Compound  Symmetry  Case  Theory  Result
Mg2C  Fm-3m  -1% uniaxial strain along [111]  vdW-DF-cx  strain energy E_s 0.780 meV/atom; applied uniaxial stress (σ > 0 for tension) -1.205 GPa
C2H6Hg2O6S2  C2/c  at 1.5 GPa  r²SCAN+D3(BJ)  longest Hg–X distance (X = first-shell neighbor) 2.241 Å; volumetric change -5.836 %
CaWMnP2  I-4m2, No. 119  -  PBEsol+SOC  total magnetic moment per atom 0.46 μ_B/atom
Ga2AlN2As  P3m1, No. 156  -  r²SCAN+SOC  calculated band gap E_g 0.00 eV